Computed values

At the r²SCAN+U level, NiVP2O8 (space group No. 11) shows a specific heat at constant volume at 298 K of 0.644 J/(g K).
At the r²SCAN+rVV10 level, SrLaAuTe3 (space group Pnma) shows a specific heat at constant volume at 298 K of 0.182 J/(g K).
According to r²SCAN+rVV10, InAgTeS (space group No. 9) has a specific heat at constant volume at 298 K of 0.248 J/(g K).
At the DFT-r2SCAN level, Sr3B2S6 (space group C2/c) shows a specific heat at constant volume at 298 K of 0.481 J/(g K).